DFT results

Calculations on a neutral vacancy on the Sb sublattice (V(Sb)) in SbOBr in #129 (supercell of 24 atoms) with PBE+D3(BJ) (remark: doubtful) yield a net magnetic moment of the simulation cell (spin only) of 0.289 Bohr magnetons and a max. atomic spin moment m_s of 0.030 Bohr magnetons. Calculations on a C dopant on a N site (C(N)) (next to 1 In, 4 Sc and 1 Y) in YScInN3 in #44 (6.67% C doping, -1% biaxial strain in the (100) plane) with PBE (remark: doubtful: the moment doesn't fit the electron count, so bands are partly filled on this k-mesh) yield a net magnetic moment of the simulation cell (spin only) of 0.556 Bohr magnetons and a max. atomic spin moment m_s of 0.160 Bohr magnetons.